Task: estimate the rev-vdW-DF2 result for the surface step HCOOH* → HCO* + OH* on Ir (211) precovered by 1.6 (Cp) per nm² (A = 1.82 nm²) (remark: not checked against measurements).
Answer: reaction energy (each species adsorbed separately) -0.80 eV

Q: What does RPBE//rev-vdW-DF2 give for the elementary step *SiBr₂Cl → *SiBr₂ + *Cl on tetragonal-phase MoSi₂(110) with mixed Mo/Si termination (remark: not checked against measurements)?
A: The reaction energy (each species adsorbed separately) is -0.18 eV.

Task: estimate the rev-vdW-DF2 result for the reaction CHCHCCC* → CHCHC* + C2* on Al/Cu-terminated η2-CuAl(001) (axes b < c < a) (remark: not checked against measurements).
Answer: reaction energy (each species adsorbed separately) 0.97 eV

Task: estimate the optB88-vdW//rev-vdW-DF2 result for the reaction Zr(Cp)* → Zr* + (Cp)* on Al-terminated D023-ZrAl3(110) (remark: this method puts whole depositions too far uphill).
Answer: reaction energy (each species adsorbed separately) 1.96 eV

Q: What does HSE06-D3(BJ)//r2SCAN+rVV10 give for the reaction WF6 → WF5* + F* (dissociative adsorption) on AlN(10-10) clean surface (surface supercell of 0.93 nm²) (remark: not checked against measurements; other bonds change too)?
A: The reaction energy (from the separated reactants to the product) is -7.06 eV.

Task: estimate the RPBE//rev-vdW-DF2 result for the surface reaction Ni(CH₃N(CH₃)CH₂C(CH₃)O)(ads) → Ni(ads) + CH₃N(CH₃)CH₂C(CH₃)O(ads) on Ni₂Al₃(10-11) (Al termination) (remark: this method puts whole depositions too far uphill).
Answer: reaction energy (each species adsorbed separately) -0.24 eV

Task: estimate the r2SCAN+rVV10 result for the reaction AlCl3 → AlCl2* + Cl* (dissociative adsorption) on clean Ta(110) (surface supercell of 1.23 nm²) (remark: not checked against measurements; other bonds change too).
Answer: reaction energy (from the separated reactants to the product) -4.54 eV

Q: What does optB88-vdW//rev-vdW-DF2 give for CCHCC* dissociation to CCCC* + H* on the RuAl(110) surface exposing both Al and Ru (remark: not checked against measurements)?
A: The reaction energy (each species adsorbed separately) is 0.24 eV.

Q: What does PBE0-D3(BJ) on r2SCAN+rVV10 geometries give for the reaction Ta-O + H2S → Ta-SH + H-O of one molecule with one Ta-O bond in Ta₂O₅ glass (lowest value found among bonds of this type) (remark: the same calculation in r2SCAN+rVV10 missed its lab check on reaction energies; a learned potential made the glass; the search is unsure in glasses with a metal; the attacked bond doesn't fully break)?
A: The reaction energy (from the free gas and the empty glass, negative if favourable) is -0.19 eV.

Q: What does r2SCAN+rVV10 give for the reaction TiCl4 → TiCl3* + Cl* (dissociative adsorption) on bare GaN(10-10) (simulation cell of area 0.99 nm²) (remark: not checked against measurements; other bonds change too)?
A: The reaction energy (from the separated reactants to the product) is -3.52 eV.

Task: estimate the optB88-vdW//rev-vdW-DF2 result for hydrogen loss from adsorbed SiHCl (SiHCl* → SiCl* + H*) on the Si/Ti-terminated C54-TiSi₂(131) slab with bulk axes a < b < c (remark: not checked against measurements).
Answer: reaction energy (each species adsorbed separately) 0.33 eV

Q: What does RPBE//rev-vdW-DF2 give for the reaction CH3CH2I* → CH3CHI* + H* on Rh(111) precovered with 6.0 Cl per nm² (1.01 nm² cell) (remark: not checked against measurements)?
A: The reaction energy (each species adsorbed separately) is 0.85 eV.